Computed values

Cu4SnSiTe6 (space group Cm) / MACE-MPA-0 (machine-learned potential) / heat of formation -0.1 eV/atom
RuPt5 (space group P4/mmm), (110)-oriented surface, film thickness 5.8 Å / HSEsol / theoretical bandgap energy 0.0 eV
TiCo2NiSi2 (space group P2_1/m) / mBEEF / theoretical bandgap energy 0.0 eV
ilmenite-type ZnSnO3 (space group R-3), (10-11)-oriented surface, film thickness 4.4 Å / vdW-DF-C09 / ionization potential (IP) 6.7 eV
Ta2MoGa (space group P4/mmm), (110)-oriented surface, film thickness 9.4 Å / r²SCAN+SOC / work function 4.9 eV
SrPd2GaSi (space group P4/nmm), (100)-oriented surface, film thickness 6.4 Å / r²SCAN / surface formation energy 1.0 J/m²
Ba2MgZn3Si4 (space group P-4m2), Pb-for-Si substitution (site 1 of 3), doped with 25% lead / LDA / DOS within ~0.4 eV of EF 0.207 states/eV per atom
CaIn3Bi2 (space group C2/c), (001) surface, 4.5 Å film / GGA-PBEsol / average nearest-neighbor distance 3.068 Å / film thickness (nucleus to nucleus) 3.199 Å / min. internuclear distance 3.043 Å
Y2Au2Bi (space group P4/mbm), (101)-oriented surface, film thickness 10.3 Å / HSE06 / DOS within ~0.2 eV of EF 0.453 states/eV per atom
Sn2ZrTiO6 (space group I4mm) / LDA / hole conductivity effective mass (directional harmonic mean) 0.473 m_0
In4Ga2As5Sb (space group P1), neutral missing Ga atom (site 2 of 2), periodic cell with 24 atoms / r²SCAN / average outward breathing displacement of the defect's nearest neighbours -0.498 Å / maximum host-atom displacement 2.145 Å
Ra2AuO3 (space group Immm), (001) surface, 20.1 Å film / GGA-PBEsol / work function 1.5 eV